DFT results

At the MACE-MPA-0 (machine-learned potential) level, orthorhombic Al4SnSiO10 (Amm2) shows a formation energy of -2.79 eV/atom.
At the PET-OMat-S (machine-learned potential) level, CoPtPdNi (P4mm) shows a formation energy of -0.04 eV/atom.
At the r²SCAN level, monoclinic Nb3Co3Ni5 (Cm) (remark: doubtful: it includes the strain energy of another functional's geometry) shows a formation energy of -0.13 eV/atom.
At the GGA-PBEsol level, BaSrTiZrO6 (Pmmm) shows a formation energy of -3.30 eV/atom.
At the vdW-DF2 level, monoclinic ScAlN2 (C2/m) shows a formation energy of -1.74 eV/atom.
At the PBE+D3(BJ) level, monoclinic Ga4TeSe2S (P2/m) shows a formation energy of -0.52 eV/atom.
According to GGA-PBE, rhombohedral Sc2InGaO6 (R3) has a formation energy of -2.62 eV/atom.
At the r²SCAN level, monoclinic Pb2Cd3HgSe2Te4 (Cm) shows a formation energy of -0.48 eV/atom.
According to RPBE+D3, rhombohedral InAlO3 (R32) (remark: doubtful: it includes the strain energy of another functional's geometry) has a formation energy of -2.14 eV/atom.
According to PBE+D3(BJ), SnGeSi2O8 (Pm) (remark: doubtful: it includes the strain energy of another functional's geometry) has a formation energy of -1.99 eV/atom.
At the PBE+D3(BJ) level, a 2D sheet of monoclinic Hf2ZrSe3Te3 (Cm) (1-layer) shows a formation energy of -0.96 eV/atom.
At the PET-OMat-S (machine-learned potential) level, monoclinic Cd2MgZnSe4 (Pm) shows a formation energy of -0.79 eV/atom.
At the DFT-LDA level, monoclinic WTi5C6 (C2/m) shows a formation energy of -0.84 eV/atom.
According to DFT-LDA, a 2D sheet of trigonal HfTe2 (P-3m1) (1-layer) (remark: doubtful: it includes the strain energy of another functional's geometry) has a formation energy of -0.73 eV/atom.
At the SevenNet-l3i5 (machine-learned potential) level, InAl3O6 (R3) shows a formation energy of -2.60 eV/atom.
Experiment gives GaAs (F-43m) a formation enthalpy of -71 kJ/mol (298 K). At the PET-OMat-S (machine-learned potential) level, WZ GaAs shows a formation energy of -0.33 eV/atom.